We ran DFT-LDA on Cs<sub>2</sub>CuF<sub>4</sub> (I4/mmm, #139) and found that its volume is 17.1 Å³/atom.